Q: What does PET-MAD-S 1.6 (machine-learned potential) give for the Ti₂NbZn₃ (110) surface in P4/mmm, tetragonal (4.0 Å thick layer)?
A: The surface energy is 1.96 J/m².

Task: estimate the PBEsol result for the WTiC₂ (101̄0) surface in P31m, trigonal (5.9 Å thick layer).
Answer: work function 5.13 eV

Task: estimate the HSE06 result for the (010) surface of VMo2 in Cmcm (13.0 Å film).
Answer: theoretical band gap 0.00 eV

Task: estimate the MS-B86bl result for Lu_Ti (site 2 of 2) in Ni3Ti-type TiPt₃ (on 1 of 8 sublattice sites).
Answer: density of states within about 0.4 eV of the Fermi level 0.448 states/eV per atom

Task: estimate the HSE06 result for the HfCo₂Al₅ (100) surface in I4/mmm, tetragonal (5.9 Å thick layer).
Answer: work function 4.45 eV

Q: What does HSE06 give for the (10-10) surface of Cu2Si in P-62m (15.9 Å film)?
A: The work function is 4.73 eV.

Q: What does HSE06+D3(BJ) give for α-CuP₂O₄H₄ (remark: doubtful)?
A: The theoretical widest gap near the Fermi level is 4.223 eV.

Task: estimate the r²SCAN+D3(BJ) result for a sheet of 6H-PbI2 in P3m1 (2 layers).
Answer: electron affinity 3.74 eV

Q: What does LDA give for a 2D form of BiInSb₂Se₆ in Cm, monoclinic (2 ML)?
A: The mean electron mass is 0.14 electron masses.

Q: What does vdW-DF-cx give for P_O (site 6 of 8) in Ga₃AlSiO₈ in Cm, monoclinic (on 1 of 16 sublattice sites) (remark: doubtful)?
A: The theoretical widest gap near the Fermi level is 0.649 eV.

Q: What does r2SCAN give for Ga₄Se₃S₂ in C2/m, monoclinic?
A: The energy of formation is -0.52 eV per atom.

Task: estimate the HISS result for neutral Oᵢ in ScRuGa₅ in P4/mmm, tetragonal (supercell of 28 atoms).
Answer: density of states within about 0.4 eV of the Fermi level 0.268 states/eV per atom

Task: estimate the N12-SX result for a 2D form of InPbClI₂ in Cmcm, orthorhombic (2 ML).
Answer: theoretical smallest direct gap 3.220 eV

Q: What does HSE06 give for RuIrS₄ in P2₁/c, monoclinic (remark: doubtful: it includes the strain energy of another functional's geometry)?
A: The energy of mixing from IrS2 and RuS2 in the Pa-3 structure is 25.82 meV/atom.

Q: What does PBEsol+DMFT give for Zn_Pt (next to 4 Co and 8 Pt) in CoPt₃ in Pmmm, orthorhombic (8.33% Zn substitution)?
A: The largest lasting moment of a d shell in the paramagnet is 1.487 μB and the largest instantaneous moment of a d shell is 1.864 μB.

Q: What does PBEsol give for Ir_Nb in L12 NbRu₃ (on 1 of 8 sublattice sites)?
A: The density of states within about 0.4 eV of the Fermi level is 1.038 states/eV per atom.

Task: estimate the r2SCAN result for the CaGa₃Al (100) surface in I4mm, tetragonal (13.0 Å thick layer).
Answer: density of states within about 0.2 eV of the Fermi level 0.282 states/eV per atom

Q: What does r2SCAN give for Cu substituting for Fe in Sc3Fe2Co7 in R-3m (1 in 6) (remark: doubtful: it includes the strain energy of another functional's geometry)?
A: The substitution energy is 0.40 eV.

Task: estimate the PBEsol result for Li_Al in MoSi2-type Au₂Al (on 1 of 9 sublattice sites).
Answer: density of states within about 0.4 eV of the Fermi level 0.240 states/eV per atom

Q: What does PET-OMAD-S (machine-learned potential) give for Y₅PdCu₄ in P4/mmm, tetragonal?
A: The energy of formation is -0.36 eV per atom.

Task: estimate the r2SCAN result for Ba2FeO2F2 in I4/mmm.
Answer: volume 16.3 Å³ per atom

Task: estimate the mBEEF result for the RuPdO₄ (010) surface in Cmmm, orthorhombic (9.5 Å thick layer).
Answer: work function 6.74 eV

Q: What does r2SCAN give for a neutral Si vacancy in Mg2RhSi in P63/mmc (32-atom cell) (remark: doubtful)?
A: The density of states within about 0.4 eV of the Fermi level is 0.293 states/eV per atom.

Q: What does LDA give for neutral V_Zn (site 2 of 4) in Zn₇Ga₃ in P1̄, triclinic (supercell of 30 atoms) (remark: doubtful)?
A: The density of states within about 0.4 eV of the Fermi level is 0.262 states/eV per atom.